InGa2Al3P6 (Cm) / PBE+D3(BJ) (remark: doubtful: it includes the strain energy of another functional's geometry) / mixing energy relative to GaAlP2 and InAlP2 in the R3m structure -1.970 meV atom⁻¹